Q: What does r2SCAN give for Ca2HfO4 (Pbam)?
A: The volume is 13.1 Å³/atom.

Task: estimate the r2SCAN result for Hf6N2Po (C2221).
Answer: volume 18.0 Å³/atom